DFT results

a-InGaZnO4 at a low density of 5.53 g/cm³, Zn atom (neighbours O at 1.96, 1.97, 2.02 and 2.09 Å; nearest metal Ga at 3.11 Å), quenched, defect-free, sample ID 7 by r²SCAN (remark: not checked against measurements; a learned potential made the glass) → initial-state Zn 1s binding-energy shift (relative to its element's mean in the defect-free film) 0.08 eV
non-crystalline In-Zn oxide of metal composition In:Zn = 1:3, Zn atom (bonded to 4 O; 3.96 Å from the defect) at interstitial H (charge -1; as a hydroxyl; nearest metals Zn at 2.2 Å, Zn at 2.3 Å, In at 2.5 Å, In at 2.6 Å and In at 2.6 Å) by r²SCAN (remark: not checked against measurements; a learned potential made the glass; it may ionize in a larger cell; metals trap two of the electrons, and in HSE06 such forms are almost never as stable as charge +1; includes a lasting rearrangement of the glass; without the cell's charged background, about 0.2 eV higher per unit of positive charge; with the core hole its sign may differ) → initial-state Zn 1s binding-energy shift (relative to its element's mean in the defect-free film) 0.03 eV, initial-state Zn 1s binding-energy shift (relative to the same atom without the defect) -0.06 eV